Computed values

- monoclinic Gd2ZnO4 (space group C2/m), (311) surface, outermost layer Gd2ZnO, subsurface 3 O: r2SCAN surface relaxation Δz of the outer Zn atoms (relative to the slab center, outward positive) -0.40 Å, surface relaxation Δz of the outer O atoms (relative to the slab center, outward positive) -0.08 Å, surface relaxation Δz of the outer Gd atoms (relative to the slab center, outward positive) -0.25 Å